Relaxed structures from a DFT study of the gas-phase protolysis SnCl2 + PH3 → Sn(PH2)Cl + HCl

They can include metastable forms and fragments. Learned potentials proposed many of the starting structures.

A free molecule (1 Cl, 2 H, 1 P and 1 Sn atoms, singlet), relaxed in ωB97X-D3(BJ):
5
pbc="F F F"
Sn -1.315 -0.231 0.898
Cl 0.268 0.404 2.533
P 0.14 0.525 -0.999
H -0.34 -0.467 -1.897
H 1.246 -0.231 -0.534

The reactants' complex (2 Cl, 3 H, 1 P and 1 Sn atoms, singlet), relaxed in ωB97X-D3(BJ):
7
pbc="F F F"
Sn -0.533 -0.087 -1.949
Cl 1.615 0.975 -1.774
Cl 0.138 -2.276 -1.219
P -0.404 0.315 0.759
H -1.282 -0.326 1.657
H -0.365 1.6 1.337
H 0.83 -0.201 1.189
